Computed values

tetragonal intermetallic Zr₄CoAg(110) surface (P4/mmm), 4.5 Å film
functional: HSE12s
calculated energy gap: 0.00 eV

tetragonal intermetallic Zr₃In₂Al(110) surface (P4/mmm), 8.7 Å film
functional: BEEF-vdW
calculated energy gap: 0.00 eV

orthorhombic ordered Ta₇Mo₀.₅W₀.₅ (Cmmm)
functional: r2SCAN meta-GGA
calculated energy gap: 0.00 eV

tetragonal NaAlSe₂ (sodium aluminum selenide) (I4̄2d), (110) face, 11.7 Å film
functional: revTPSS
calculated energy gap: 2.96 eV

rhombohedral SrSnS₃ (strontium tin sulfide) (R3̄), (112̄0) face, 6.8 Å film
functional: r2SCAN meta-GGA
calculated energy gap: 1.63 eV

orthorhombic Zn₂ZrGe₂ (zinc zirconium germanide) (Cmcm), (001) face, 9.5 Å film
functional: HSE06 hybrid DFT
calculated energy gap: 0.00 eV

rhombohedral intermetallic V₄Mo(0001) surface (R3̄m), 8.7 Å film
functional: HSE12s
calculated energy gap: 0.00 eV

intermetallic Ti₂TaNb₈, (001) slab, about 12 Å thick (on the ordered crystal's own axes), with Sc for the outermost Nb
functional: HSE06 hybrid DFT
calculated energy gap: 0.00 eV

monoclinic CsVCl₆ (cesium vanadium chloride) (C2/m)
functional: DFT-LDA
calculated energy gap: 0.83 eV

rhombohedral intermetallic RuCo₂Ni (R3m)
functional: PBEsol+DMFT
calculated energy gap: 0.00 eV

tetragonal MgZr₃N₄ (magnesium zirconium nitride) (I4/mmm), (100) face, 9.0 Å film
functional: r2SCAN meta-GGA
calculated energy gap: 0.00 eV

tetragonal NaGaSe₂ (sodium gallium selenide) (I4̄2d)
functional: GW (G₀W₀@PBEsol)
calculated energy gap: 3.00 eV

monoclinic intermetallic Fe₂Pd₅(001) surface (C2/c), 10.5 Å film
functional: HISS
calculated energy gap: 0.00 eV

orthorhombic ordered Cd₀.₄Zn₀.₆S₀.₈Se₀.₂ (Imm2)
functional: HISS
calculated energy gap: 2.75 eV

trigonal Pd₂NiTe₆ (palladium nickel telluride) (P3̄1m)
functional: HSE06 hybrid DFT
calculated energy gap: 0.00 eV

monoclinic MoBr₂Cl₂ (C2/m)
functional: r²SCAN+rVV10
calculated energy gap: 0.00 eV

PdNiP (palladium nickel phosphide), (100) slab, about 14 Å thick (on the ordered crystal's own axes)
functional: HSE06 hybrid DFT
calculated energy gap: 0.00 eV

monoclinic Y₄SiPTeSe (P2/m)
functional: DFT (PBEsol)
calculated energy gap: 0.00 eV

tetragonal intermetallic Au₈Al (I4/mmm)
functional: HSE06 hybrid DFT
calculated energy gap: 0.00 eV

GdCuGe (P63/mmc), (11-20) surface, 6.3 Å film
functional: HSE06 hybrid DFT
calculated energy gap: 0.00 eV

orthorhombic BSe (Fmm2), two-dimensional crystal, 2 layers
functional: evGW0@r²SCAN
remark: doubtful: the result may owe much to the strain of another method's geometry
calculated energy gap: 3.88 eV

cubic intermetallic IrSn₂(311) surface (Fm3̄m), 9.6 Å film
functional: HSEsol
calculated energy gap: 0.00 eV
expt.: bulk IrSn2 (Fm-3m): band gap 0 eV (a metal, no gap)

orthorhombic intermetallic TiRh (Cmcm)
functional: HSE06 hybrid DFT
calculated energy gap: 0.00 eV
expt.: TiRh (phase not stated): band gap 0 eV (a metal, no gap)

monoclinic La₆BiSe₅ (lanthanum bismuth selenide) (C2/m), (010) face, 13.0 Å film
functional: HSE06 hybrid DFT
calculated energy gap: 0.00 eV

Au4Cu2Li3 (C2/m)
functional: HSE06 hybrid DFT
calculated energy gap: 0.00 eV

Mg2HfO4 (C2/m), (100) surface, 15.8 Å film
functional: HISS+SOC
calculated energy gap: 6.43 eV

NbW (P4/nmm), (100) surface, 11.3 Å film
functional: HSE06 hybrid DFT
calculated energy gap: 0.00 eV

Sn4GeTe5 (R-3m), (11-20) surface, 8.8 Å film
functional: HSE06 hybrid DFT
calculated energy gap: 0.72 eV

tetragonal HfTi₂V₂N₅ (hafnium titanium vanadium nitride) (I4/mmm), (001) face, 10.6 Å film
functional: r2SCAN meta-GGA
calculated energy gap: 0.00 eV

hexagonal intermetallic PtPd₅(112̄0) surface (P6̄m2), 8.2 Å film
functional: HSE12s
calculated energy gap: 0.00 eV

tetragonal intermetallic VW(110) surface (P4/nmm), 8.7 Å film
functional: HSE06 hybrid DFT
calculated energy gap: 0.00 eV

MgLa2P2 (P4/mbm), (101) surface, 10.6 Å film
functional: r²SCAN+SOC
remark: doubtful: the gap is so narrow that the bands may be crossed or inverted
calculated energy gap: 0.08 eV